DFT results

WPd12 (space group Im-3), (001) surface, 7.3 Å film / DFT (PBEsol) / mean density of states in a window of roughly ±0.2 eV centred on EF: 1.157 states/eV per atom
PdV4 (space group Fmmm) / WC / mean density of states in a window of roughly ±0.2 eV centred on EF: 1.199 states/eV per atom
Hf2ZrNbN3 (space group R3m) / DFT-LDA / mean density of states in a window of roughly ±0.2 eV centred on EF: 0.482 states/eV per atom
Ag5Ba6Pd (010) (space group Cmmm), film 16.7 angstroms in thickness / r2SCAN+D3(BJ)-ATM / mean density of states in a window of roughly ±0.2 eV centred on EF: 0.900 states/eV per atom
NiBiTe (space group Pmn21), (100) surface, 11.9 Å film / HSEsol / mean density of states in a window of roughly ±0.2 eV centred on EF: 0.449 states/eV per atom
In3Pd2Sr2 (001) (space group C2/m), film 7.0 angstroms in thickness / HSE06 hybrid DFT (remark: doubtful) / mean density of states in a window of roughly ±0.2 eV centred on EF: 0.615 states/eV per atom
CoFe3Mn (space group Imm2) / HISS / mean density of states in a window of roughly ±0.2 eV centred on EF: 0.216 states/eV per atom / spin polarisation of the electronic states near the Fermi level: -14.46 % / largest on-site spin moment: 3.697 μ_B
Co3Cu (space group R-3m), (11-20) surface, 6.1 Å film / DFT (PBEsol) / mean density of states in a window of roughly ±0.2 eV centred on EF: 1.040 states/eV per atom / spin polarisation of the electronic states near the Fermi level: -69.78 % / largest on-site spin moment: 1.871 μ_B
Mn2Fe5 (space group P-1), (100) surface, 8.7 Å film / DFT (PBEsol) / mean density of states in a window of roughly ±0.2 eV centred on EF: 1.261 states/eV per atom / spin polarisation of the electronic states near the Fermi level: 25.46 % / largest on-site spin moment: 3.247 μ_B
NiRh4Zn (100) (space group C2/m), film 13.0 angstroms in thickness / HSE06 hybrid DFT / mean density of states in a window of roughly ±0.2 eV centred on EF: 0.760 states/eV per atom
SrLa4Pt4, (100) film, about 10 Å thick (on the ordered crystal's own axes) / v2-sregTM / mean density of states in a window of roughly ±0.2 eV centred on EF: 0.638 states/eV per atom
AsNZr2 (110) (space group P4/mmm), film 5.0 angstroms in thickness / r2SCAN meta-GGA / mean density of states in a window of roughly ±0.2 eV centred on EF: 0.456 states/eV per atom
Sc2TaNbGe2, (001) film, about 15 Å thick, with Zr for the outermost Sc / DFT (PBEsol) / mean density of states in a window of roughly ±0.2 eV centred on EF: 1.070 states/eV per atom
AuInSb (11-20) (space group P3m1), film 6.1 angstroms in thickness / HSEsol / mean density of states in a window of roughly ±0.2 eV centred on EF: 0.273 states/eV per atom
SrLa5In6 (space group Immm), (001) surface, 8.3 Å film / r2SCAN+SOC / mean density of states in a window of roughly ±0.2 eV centred on EF: 1.218 states/eV per atom
Si4TiW (001) (space group C2/m), film 14.1 angstroms in thickness / r2SCAN meta-GGA / mean density of states in a window of roughly ±0.2 eV centred on EF: 0.470 states/eV per atom
Ag3O4, (010)-oriented slab, ~9 Å thick, outermost O replaced by S / r2SCAN meta-GGA / mean density of states in a window of roughly ±0.2 eV centred on EF: 0.347 states/eV per atom
Co3FeNi2 (11-20) (space group P3m1), film 7.4 angstroms in thickness / r2SCAN meta-GGA / mean density of states in a window of roughly ±0.2 eV centred on EF: 0.800 states/eV per atom / spin polarisation of the electronic states near the Fermi level: -63.50 % / largest on-site spin moment: 3.248 μ_B
Co4CuPt5 (110) (space group P4/mmm), film 7.6 angstroms in thickness / DFT (PBEsol) / mean density of states in a window of roughly ±0.2 eV centred on EF: 1.247 states/eV per atom / spin polarisation of the electronic states near the Fermi level: -57.84 % / largest on-site spin moment: 2.054 μ_B
ZrIr2Si, (001) film, about 10 Å thick (on the ordered crystal's own axes), with Ni for the outermost Ir / r2SCAN meta-GGA / mean density of states in a window of roughly ±0.2 eV centred on EF: 0.530 states/eV per atom
IrLaP2Ru (space group P4/nmm) / SOGGA / mean density of states in a window of roughly ±0.2 eV centred on EF: 0.360 states/eV per atom
LaOSn (space group P4/nmm) / r2SCAN meta-GGA / mean density of states in a window of roughly ±0.2 eV centred on EF: 0.230 states/eV per atom
MgNb2Ir2 (space group P4/mbm), (100) surface, 11.5 Å film / r2SCAN+SOC / mean density of states in a window of roughly ±0.2 eV centred on EF: 0.910 states/eV per atom
Cl6NbRb2 (space group Fm-3m) / rMS-RPBEl / mean density of states in a window of roughly ±0.2 eV centred on EF: 1.232 states/eV per atom
Co2GePSr (100) (space group I4mm), film 5.7 angstroms in thickness / HSE06 hybrid DFT / mean density of states in a window of roughly ±0.2 eV centred on EF: 0.266 states/eV per atom
CMoNbRu (11-20) (space group P-6m2), film 4.5 angstroms in thickness / r2SCAN+D3(BJ)-ATM / mean density of states in a window of roughly ±0.2 eV centred on EF: 0.787 states/eV per atom
SnTe3 (space group P4/nmm) / MS-PBEl / mean density of states in a window of roughly ±0.2 eV centred on EF: 0.433 states/eV per atom
VPd6Cu5 (space group Cmmm), (010) surface, 17.5 Å film / r2SCAN+SOC / mean density of states in a window of roughly ±0.2 eV centred on EF: 0.509 states/eV per atom
SSbSc2 (11-20) (space group R3m), film 7.4 angstroms in thickness / DFT-LDA / mean density of states in a window of roughly ±0.2 eV centred on EF: 0.498 states/eV per atom
La8AgGa2 (space group C2/m), (010) surface, 7.7 Å film / DFT (PBEsol) / mean density of states in a window of roughly ±0.2 eV centred on EF: 1.196 states/eV per atom
ordered SrMg0.5Zn0.5 (110) (space group P4/mmm), film 8.2 angstroms in thickness / HSE06 hybrid DFT (remark: doubtful) / mean density of states in a window of roughly ±0.2 eV centred on EF: 0.832 states/eV per atom
GaNi2Y (10-10) (space group R-3m), film 11.8 angstroms in thickness / DFT (PBEsol) / mean density of states in a window of roughly ±0.2 eV centred on EF: 0.629 states/eV per atom